MS-B86bl gives the (110) surface plane of Sn2InAg (P4/mmm, tetragonal) (7.0 Å slab) an electron work function of 4.11 eV.
hybrid DFT (HSE06) gives a neutral N-on-C antisite in Cs2FeNiC6N6 (Fm-3m) (32-atom cell) (remark: doubtful) a calculated largest energy gap near the Fermi level of 2.855 eV.
hybrid DFT (HSE06) predicts that substitutional Hf on the Pb site in PbSe2 (I4/mcm, tetragonal) (1-in-8 replacement) has a calculated largest energy gap near the Fermi level of 0.549 eV and a calculated gap between the highest occupied and lowest unoccupied levels of 0.000 eV.
DFT-PBEsol predicts that ZnSr2NAs (P21/m, monoclinic) (remark: doubtful) has an εs of 19.6.